Calculations on MoO2Cl2* on Si-terminated tetragonal MoSi2(112) with Cl* preadsorbed at 8.1 nm⁻² (1.24 nm² of surface per periodic cell) with rev-vdW-DF2 (remark: the surface itself rearranges; the layer rearranges into a higher form than its reference, and a lower one may exist; it may split as it lands; the layer has a lower arrangement that the search missed; may include a further rebuilding of the surface) yield a longest intra-adsorbate Mo-O bond length of 2.16 Å.